Crystal & System & Method & Remark & Result \\
\hline
amorphous oxide of Ga and Zn in the atomic ratio 5:1 & O atom (neighbours Ga at 1.85 Å (which has 4 O), Ga at 1.87 Å (4 O), Zn at 2.00 Å (4 O)), defect-free, quenched sample 7, 1 eV broadening, energy scale calibrated to ZnO's measured peak & LAK with a full core hole on r2SCAN geometries & not checked against measurements; a learned potential made the glass & σ$_{peak}$ (O K-edge absorption, 1st of 2 peaks) 1.34 Mb; O K-edge XANES peak height (absolute cross section, 2nd of 2 peaks) 0.63 Mb \\
amorphous oxide of Ga and Zn in the atomic ratio 1:1 & O atom (neighbours Ga at 1.84 Å (which has 4 O), Ga at 1.86 Å (4 O), Zn at 1.95 Å (4 O)), defect-free, quenched sample 6, 1 eV broadening, energy scale calibrated to ZnO's measured peak & LAK with a full core hole on r2SCAN geometries & not checked against measurements; a learned potential made the glass & σ$_{peak}$ (O K-edge absorption, 1st of 2 peaks) 1.23 Mb; O K-edge XANES peak height (absolute cross section, 2nd of 2 peaks) 0.37 Mb \\
amorphous InGaZnO$_4$ cooled from the melt at 3 K/ps & O atom (neighbours Zn at 2.03 Å (which has 4 O), In at 2.16 Å (5 O), In at 2.17 Å (6 O), In at 2.31 Å (5 O)), defect-free, quenched sample 7, 1 eV broadening, energy scale calibrated to ZnO's measured peak & r2SCAN with half a core hole & not checked against measurements; a learned potential made the glass & O K-edge peak absorption cross section (single peak) 1.13 Mb \\
amorphous In-Ga oxide (In:Ga = 2:1) & O atom (neighbours Ga at 1.90 Å (which has 5 O), In at 2.13 Å (5 O), In at 2.23 Å (6 O), In at 2.52 Å (7 O)), defect-free, quenched sample 7, 1 eV broadening, energy scale calibrated to ZnO's measured peak & r2SCAN with half a core hole & not checked against measurements; a learned potential made the glass & σ$_{peak}$ (O K-edge absorption, 1st of 3 peaks) 1.05 Mb; O K-edge XANES peak height (absolute cross section, 2nd of 3 peaks) 0.87 Mb; maximum cross-section of the 3rd of 3 peaks in the O K-edge absorption spectrum 0.52 Mb \\
amorphous Ga-Zn oxide (Ga:Zn = 1:2) & O atom (neighbours Ga at 1.86 Å (which has 4 O), Ga at 1.91 Å (3 O), Zn at 1.99 Å (4 O); 2.02 Å from the defect) at an O vacancy (charge 0; the missing O was bonded to 1 Ga and 3 Zn; nearest metals Ga at 1.4 Å, Zn at 2.0 Å, Zn at 2.4 Å, Zn at 2.5 Å and Ga at 3.4 Å), 1 eV broadening, energy scale calibrated to ZnO's measured peak & r2SCAN with half a core hole & not checked against measurements; a learned potential made the glass; includes a lasting rearrangement of the glass & σ$_{peak}$ (O K-edge absorption, 1st of 4 peaks) 1.06 Mb; O K-edge XANES peak height (absolute cross section, 2nd of 4 peaks) 1.18 Mb; maximum cross-section of the 3rd of 4 peaks in the O K-edge absorption spectrum 1.04 Mb; O K-edge absorption cross section at the 4th of 4 peaks 0.39 Mb \\
amorphous 2:1:3 indium-gallium-zinc oxide & O atom (neighbours Ga at 1.87 Å (which has 4 O), Zn at 2.03 Å (4 O), In at 2.06 Å (3 O), Zn at 2.17 Å (4 O); 3.27 Å from the defect) at an O vacancy (charge +2; the missing O was bonded to 2 In and 2 Zn; nearest metals In at 2.4 Å, In at 2.4 Å, Zn at 2.6 Å, Zn at 3.4 Å and Zn at 3.5 Å), 1 eV broadening, energy scale calibrated to ZnO's measured peak & LAK with a full core hole on r2SCAN geometries & not checked against measurements; a learned potential made the glass & σ$_{peak}$ (O K-edge absorption, 1st of 4 peaks) 0.36 Mb; O K-edge XANES peak height (absolute cross section, 2nd of 4 peaks) 0.74 Mb; maximum cross-section of the 3rd of 4 peaks in the O K-edge absorption spectrum 0.96 Mb; O K-edge absorption cross section at the 4th of 4 peaks 0.70 Mb \\
amorphous In-Zn oxide (In:Zn = 5:1) & mean spectrum of 8 random O atoms, defect-free, quenched sample 1, 1 eV broadening, energy scale calibrated to ZnO's measured peak & r2SCAN with a full core hole & not checked against measurements; a learned potential made the glass & σ$_{peak}$ (O K-edge absorption, 1st of 2 peaks) 1.03 Mb; O K-edge XANES peak height (absolute cross section, 2nd of 2 peaks) 0.73 Mb \\
amorphous oxide of In and Zn in the atomic ratio 1:2 & O atom (neighbours Zn at 2.01 Å (which has 5 O), Zn at 2.03 Å (4 O), Zn at 2.12 Å (4 O), In at 2.13 Å (6 O)), defect-free, quenched sample 7, 1 eV broadening, energy scale calibrated to ZnO's measured peak & r2SCAN with a full core hole & not checked against measurements; a learned potential made the glass & σ$_{peak}$ (O K-edge absorption, 1st of 3 peaks) 1.27 Mb; O K-edge XANES peak height (absolute cross section, 2nd of 3 peaks) 0.73 Mb; maximum cross-section of the 3rd of 3 peaks in the O K-edge absorption spectrum 0.55 Mb \\